Crystal; Symmetry; Method; Mass that the first step takes up as O2 [%]
AsS3Sb; Pnn2; r2SCAN+rVV10; 13.7